Simulation summary

| formula | space group | system | method | result |
|---|---|---|---|---|
| Fe1 Mn1 Pt2 | I-4m2 | - | DFT (PBEsol) | density of states N(E) averaged over approximately E_F ± 0.2 eV 0.750 states/eV per atom; average electron speed at the Fermi level 3.069 10⁵ m/s; spin polarization ratio near the Fermi energy 55.80 %; maximum local spin moment 3.388 μB |
| Al1 Ir2 Si1 Sr2 | P4mm | -4.5% biaxial strain in the (001) plane, other dimensions held | DFT (PBEsol) | density of states N(E) averaged over approximately E_F ± 0.2 eV 0.602 states/eV per atom; total energy per atom referenced to zero strain 65.98 meV per atom; average in-plane normal stress (+ tensile, − compressive) -10.96 GPa |
| As2 Hf1 La1 | R-3m | - | rMS-RPBEl | density of states N(E) averaged over approximately E_F ± 0.2 eV 0.391 states/eV per atom; average electron speed at the Fermi level 6.212 10⁵ m/s |
| NiCu2In | P4/mmm | on the lattice of NiCu2Al | optB86b-vdW | density of states N(E) averaged over approximately E_F ± 0.2 eV 0.425 states/eV per atom; average electron speed at the Fermi level 6.571 10⁵ m/s; maximum local spin moment 0.000 μB |
| Nb1 S1 Se3 Ta1 | P3m1 | - | r²SCAN+SOC | density of states N(E) averaged over approximately E_F ± 0.2 eV 0.797 states/eV per atom |
| Al1 Se6 W1 Y1 | P312 | - | DFT (r2SCAN) | density of states N(E) averaged over approximately E_F ± 0.2 eV 0.175 states/eV per atom |
| Hf4 Mg3 Zr2 | P-1 | - | HISS | density of states N(E) averaged over approximately E_F ± 0.2 eV 0.383 states/eV per atom |
| TaNb | Cmmm | - | DFT (r2SCAN) | density of states N(E) averaged over approximately E_F ± 0.2 eV 1.361 states/eV per atom; average electron speed at the Fermi level 5.506 10⁵ m/s; Voigt–Reuss–Hill shear modulus 49.17 GPa; VRH Young's modulus 135.7 GPa; VRH Poisson's ratio 0.380; polycrystalline P-wave velocity 4.493 km s⁻¹ |